Computed values

With HSE06, with r2SCAN's spin-orbit correction, we obtain for Ga2ZnSiAs4 (I-42m, #121) (wavelength: 681, thickness: 600, diameter: 5, bias: 1.2, gap: HSE06, bands: hse06) a calculated absorber energy bandgap (Eg) in the photodiode of 1.61 eV.
With HSE06, with r2SCAN's spin-orbit correction, we obtain for ordered Ba0.8Sr0.2O (I4/m, #87) (wavelength: 248, thickness: 2000, diameter: 80, bias: 5, gap: HSE06, bands: semilocal) a calculated absorber energy bandgap (Eg) in the photodiode of 3.44 eV.